DFT results

Formula & Symmetry & Method & Remark & Highest phonon wavenumber at q = 0 (without LO–TO splitting) [cm-1] \\
\hline
Ge2Sc2SeTe4 & Cm & r²SCAN & without LO-TO splitting & 227 \\